DFT-r2SCAN predicts that K2RbOF (space group P2_1/m, monoclinic) has a band gap Eg neglecting spin-orbit coupling (r2SCAN) of 1.67 eV.
DFT-r2SCAN predicts that barium magnesium pyrophosphate (BaMgP2O7) (space group P2_1/c, monoclinic) has a band gap Eg neglecting spin-orbit coupling (r2SCAN) of 6.18 eV.